DFT results

With r2SCAN+rVV10, we obtain for ReAgO4 [Pnma] a net spin moment of 0.0 μB per atom. Calculations on BaN6 [R-3m] with HSE06 yield a net spin moment of 0.0 μB per atom. With r2SCAN, we obtain for NaLaS2 [R-3m] a net spin moment of 0.0 μB per atom. Calculations on BaGe [Cmcm] with r2SCAN yield a net spin moment of 0.0 μB per atom. With r2SCAN, we obtain for VTaH3 [P4/nmm] a net spin moment of 0.0 μB per atom. With r2SCAN+rVV10, we obtain for spinel In2CdSe4 a net spin moment of 0.0 μB per atom. With r2SCAN, we obtain for PtAsS [P-6m2] a net spin moment of 0.0 μB per atom. Calculations on RhZr4P [P4/mcc] with r2SCAN yield a net spin moment of 0.0 μB per atom. Calculations on Ni2La2AsP [P-6m2] with r2SCAN yield a net spin moment of 0.0 μB per atom. Calculations on PbICl [C2/m] with r2SCAN+rVV10 yield a net spin moment of 0.0 μB per atom. With r2SCAN, we obtain for HfSiS [P4/nmm] a net spin moment of 0.0 μB per atom. Calculations on SrTaN2 [P4/nmm] with r2SCAN yield a net spin moment of 0.0 μB per atom. With r2SCAN, we obtain for Cu6Y2Lu7 [I4/mmm] a net spin moment of 0.0 μB per atom. With r2SCAN+rVV10, we obtain for Cd2CSe2Br4 [P2/m] a net spin moment of 0.0 μB per atom. Calculations on ZnLiNaCl4 [Pc] with r2SCAN+rVV10 yield a net spin moment of 0.0 μB per atom. With r2SCAN+rVV10, we obtain for TiThBr8 [I-4] a net spin moment of 0.0 μB per atom. Calculations on Sn2NiLi2 [I41/amd] with r2SCAN yield a net spin moment of 0.0 μB per atom. With r2SCAN, we obtain for Ni3Mg2Si [R-3m] a net spin moment of 0.0 μB per atom. With HSE06, we obtain for BeCO3 [R-3c] a net spin moment of 0.0 μB per atom. With HSE06+D3, we obtain for Lu2MgSe4 [R-3m] a net spin moment of 0.0 μB per atom. Calculations on NiK2P2 [Cmcm] with r2SCAN+rVV10 yield a net spin moment of 0.0 μB per atom. Calculations on Ba2NiPtO6 [P-3m1] with r2SCAN+rVV10 yield a net spin moment of 0.0 μB per atom. With r2SCAN, we obtain for Pt8V [I4/mmm] a net spin moment of 0.0 μB per atom. Calculations on Al3Ti2Li7 [P4mm] with r2SCAN (remark: the magnetic order is undecided) yield a net spin moment of 0.1 μB per atom. With r2SCAN, we obtain for W2Sb3O12B [P1] a net spin moment of 0.0 μB per atom. With rev-vdW-DF2, we obtain for AuTe2Br [Cmcm] a net spin moment of 0.0 μB per atom. Calculations on Al4Ca3Si2 [P-3m1] with PBE yield a net spin moment of 0.0 μB per atom. Calculations on Au2CaCl4 [I4/mcm] with HSE06 yield a net spin moment of 0.0 μB per atom. Calculations on AlGaCdTe4 [I-4] with r2SCAN+rVV10 yield a net spin moment of 0.0 μB per atom. With PBEsol, we obtain for NbTaBaO6 [P63] a net spin moment of 0.0 μB per atom. With r2SCAN, we obtain for Nb2SrO6 [R3] a net spin moment of 0.0 μB per atom. Calculations on LiB3O5 [I-42d] with r2SCAN+rVV10 yield a net spin moment of 0.0 μB per atom.